DFT results

| crystal | space group | case | experimental value | method | remark | result |
|---|---|---|---|---|---|---|
| ordered Mg$_{0.5}$Zn$_{0.5}$ | Pm$\bar{3}$m | at 2.5 GPa | Mg0.5Zn0.5 (oP4 (AuCd type), Pmma) at ambient pressure: band gap = 0 eV (a metal, no gap) | AM05 | - | calculated band gap 0.00 eV |
| hexagonal Na$_{3}$Sb | - | -1.2% biaxial strain in the (11-20) plane | - | PBEsol | without LO-TO splitting | highest zone-center phonon frequency 209 cm-1 |
| TiSi2-type RuAl$_{2}$ | - | - | - | PBE | - | formation energy -0.70 eV/atom |
| Al2AsSb | P-4m2 | - | - | PET-OMat-S (machine-learned potential) | without LO-TO splitting | highest zone-center phonon frequency 348 cm-1 |
| HfWO$_{5}$ | Pmc2$_{1}$ | - | - | PBEsol | - | volume 19.2 Å³/atom |
| TiNb$_{2}$TaC$_{4}$ | P2/m | - | - | r2SCAN | - | formation energy -0.83 eV/atom |
| ZrHfNbN$_{3}$ | Imm2 | - | - | PBEsol | - | volume 11.2 Å³/atom |
| InAl7N8 | P3m1 | +2% biaxial strain in the (10-10) plane, other dimensions held | - | MACE-MPA-0+D3(BJ) (machine-learned potential) | - | energy relative to the unstrained cell 10.76 meV/atom; mean in-plane stress, positive in tension 7.614 GPa |
| CoAl$_{3}$ | P4/mmm | +0.8% biaxial strain in the (001) plane | - | r2SCAN | without LO-TO splitting | highest zone-center phonon frequency 323 cm-1 |
| Bi$_{2}$RuVO$_{6}$ | P4/mmm | - | - | PBEsol | - | formation energy -1.30 eV/atom |
| SrAl$_{2}$HfO$_{6}$ | P4/mmm | - | - | HSE06@PBE | - | calculated smallest direct gap 4.658 eV |
| SrSbP | P4/nmm | +2.4% biaxial strain in the (001) plane, other dimensions held | - | r2SCAN | - | energy relative to the unstrained cell 11.98 meV/atom; mean in-plane stress, positive in tension 2.622 GPa |
| In2PAs | P-4m2 | - | - | GFN1-xTB (tight binding) | - | bulk modulus 60 GPa |
| D022 TiAl$_{3}$ | - | -2.4% uniaxial strain along [110], other dimensions held | - | r2SCAN | - | density of states within about 0.2 eV of the Fermi level 0.385 states/eV per atom; mean Fermi velocity 5.172 10⁵ m/s; energy relative to the unstrained cell 8.917 meV/atom; uniaxial stress, positive in tension -7.810 GPa |
| AgIn | P3m1 | +0.8% biaxial strain in the (0001) plane | - | r2SCAN | doubtful: the k-mesh, or the interpolation on it, may be too coarse | density of states within about 0.2 eV of the Fermi level 0.322 states/eV per atom |
| GeSb$_{2}$Se$_{4}$ | I$\bar{4}$m2 | - | - | rSCAN | - | formation energy -0.15 eV/atom |